Formula; Space group; System; Functional; Result
CaIn₂SnO₆; No. 146; (10-10) biaxial strain, ε = +1.5%; DFT (PBEsol); "wavenumber of the lowest-lying optical phonon at the Brillouin zone centre (negative if imaginary) 126.8 cm⁻¹; ⟨ε∞⟩ 4.600; n_avg (long-wavelength limit, mean over directions) 2.145"
Hg₂ZnSSe₂; No. 44; -; MACE-MPA-0 (machine-learned potential); wavenumber of the lowest-lying optical phonon at the Brillouin zone centre (negative if imaginary) 27.20 cm⁻¹